Compound & Symmetry & Functional & Reciprocal of the direction-averaged inverse hole effective mass [mₑ] \\
\hline
ZnBaAsH & P4/nmm, tetragonal & TASK & 0.523 \\